Calculated properties

α-Al₂O₃(1-102) following HF adsorption on the bare surface to θ = 8.2 nm⁻², removal of one surface atom as H2O(g), 1.22 nm² supercell
functional: HSE06//r2SCAN+rVV10
remark: not checked against measurements; an upper bound
removal energy at the easiest site found, with any ligands taken from the surface: 2.49 eV